First-principles data

Si(100)-(2×1), with one OH and one H on each dimer, and every OH on the same side of the row, band of the O-H stretch of OH bonded to Si (3 modes per cell) at the reacting site before the step O-H* + HfCl4 → O-HfCl3* + HCl, 1.2 nm² cell by PBEsol (remark: not checked against measurements; rough, from few k-points) => sum of the two in-plane components of the infrared intensity per cell 200 km/mol
β-Si₃N₄(0001) with 6.0 NH₂/nm² and 6.0 NH/nm², band of the bend of CH bonded to two C and Hf (the 5th highest in wavenumber of 5 such; 3 modes per cell) at the reacting site after the step N-H* + HfCp(NMe2)3 → N-Hf(C5H5)(NMe2)2* + HNMe2, 1.5 nm² cell by rev-vdW-DF2 (remark: not checked against measurements; the product may have lower forms) => infrared intensity I_⊥ (per cell, field perpendicular to the surface plane) 23 km/mol